Simulation summary

When HgAlSBr [P3m1, #156] (in the unit cell of HgAlSCl) is calculated with HSE06+D3 (remark: without LO-TO splitting), the highest phonon wavenumber at q = 0 (without LO–TO splitting) is 523 cm⁻¹.